DFT results

HSE06 run on 4H-SiC, Si-site Ga, on the hexagonal site of Si, net spin 1 μB at charge 0 and 0 μB at charge -1 (remark: from an extrapolated curve; such barriers missed their lab check, and real ones can be far lower) finished: hole capture barrier from Marcus theory (initial charge state -1) = 0.00 eV